Simulation summary

Compound	Symmetry	Method	Result
LiMnH2P2O8	No. 18	r2SCAN + SOC	orbital moment of Mn for a-axis magnetisation -0.006 Bohr magnetons
Ni2GeSe3	No. 44	r2SCAN + SOC	μ_orb of Ni (spins ∥ c) 0.041 Bohr magnetons; μ_orb of Ni (spins ∥ b) 0.049 Bohr magnetons
Sc2Co2Ga3	C2/m	r2SCAN + SOC	Sc orbital moment for magnetization along [0.09 0 1] -0.005 Bohr magnetons; Co orbital moment for magnetization along [0.09 0 1] 0.029 Bohr magnetons; Sc orbital moment for magnetization along [1 0 0.40] 0.002 Bohr magnetons; Co orbital moment for magnetization along [1 0 0.40] 0.030 Bohr magnetons
AlFe3	No. 166	r2SCAN + SOC	μ_orb of Fe (spins ∥ c) 0.056 Bohr magnetons; μ_orb of Al (spins ∥ c) -0.003 Bohr magnetons; orbital moment of Fe for a-axis magnetisation 0.053 Bohr magnetons; orbital moment of Al for a-axis magnetisation -0.001 Bohr magnetons
Mo2MnO8	No. 2	r2SCAN + SOC	Mn orbital moment for magnetization along [−0.18 −0.54 1] -0.018 Bohr magnetons; Mn orbital moment for magnetization along [1 0.02 0.05] -0.016 Bohr magnetons
RuFe2Si	No. 99	r2SCAN + SOC	μ_orb of Ru (spins ∥ c) 0.008 Bohr magnetons; orbital moment of Ru for a-axis magnetisation 0.010 Bohr magnetons
GaCo2LaC	No. 63	r2SCAN + SOC	μ_orb of Ga (spins ∥ b) -0.002 Bohr magnetons; orbital moment of Ga for a-axis magnetisation -0.002 Bohr magnetons
Sc3Mn	Cmcm	r2SCAN + SOC	orbital moment of Mn for a-axis magnetisation 0.009 Bohr magnetons; μ_orb of Mn (spins ∥ b) 0.010 Bohr magnetons